Simulation summary

When monoclinic La2W3Si4 (P21/c, #14) is calculated with r2SCAN (remark: metallic, and in good metals electrons carry most of the heat), the Pugh's ratio B/G is 1.77, the compressional wave velocity is 5.17 km/s, the shear wave velocity is 2.93 km/s, the mean acoustic wave velocity is 3.26 km/s, the T_D is 370 K and the minimum lattice contribution to the thermal conductivity is 0.89 W/mK. When tetragonal BaSm2FeS5 (I4/mcm, #140) is calculated with r2SCAN, the EFG tensor eigenvalue V_zz for Ba is -4.02 ×10²¹ V/m², the EFG asymmetry parameter η at the Ba site is 0.00, the Ba quadrupolar coupling magnitude is 22.9 MHz, the highest nuclear quadrupole resonance frequency of barium is 11.5 MHz, the EFG tensor eigenvalue V_zz for Fe is -5.03 ×10²¹ V/m² and the EFG asymmetry parameter η at the Fe site is 0.01. When orthorhombic KHgOCl (Pmma, #51) is calculated with r²SCAN+rVV10, the EFG tensor eigenvalue V_zz for K is -1.74 ×10²¹ V/m², the EFG asymmetry parameter η at the K site is 0.55, the K quadrupolar coupling magnitude is 2.54 MHz, the highest nuclear quadrupole resonance frequency of potassium is 1.33 MHz, the EFG tensor eigenvalue V_zz for O is -13.9 ×10²¹ V/m² and the EFG asymmetry parameter η at the O site is 0.43. We ran r²SCAN+rVV10 on Ba2Au2BiAs (P-6m2) and found that its 5d-projected local density of states at the Fermi level per eV per barium atom is 0.036, its 5d-projected local density of states at the Fermi level per eV per gold atom is 0.020, its 6s-projected local density of states at the Fermi level per eV per bismuth atom is 0.00, its 6p-projected local density of states at the Fermi level per eV per bismuth atom is 0.11, its 4s-projected local density of states at the Fermi level per eV per arsenic atom is 0.014 and its 4p-projected local density of states at the Fermi level per eV per arsenic atom is 0.051.